DFT results

Formula  System  Theory  Remark  d_min(Sb-Sb) in the cluster [Å]  Shortest interatomic distance to H in the surface [Å]  net Bader charge of the cluster [e]  net Hirshfeld spin moment of the cluster [Bohr magnetons]  Cluster–support adhesion energy, E_adh (gas-phase cluster fixed in the adsorbed geometry as reference, positive for binding) [eV]
6-atom Sb cluster on the β-Si₃N₄(101̄0) surface terminated by 4.5 NH₂ and 4.5 NH per nm²  most stable flat-lying geometry  r2SCAN+rVV10  the flat form isn't level  2.65  3.05  0.07  0.0  0.84
a 4-atom Sb cluster on θ-TaN(0001), with a full layer of NH in the places of the next N  lowest heaped or upright form  DFT-PBEsol  an idealized termination  2.82  3.00  0.02  0.0  0.25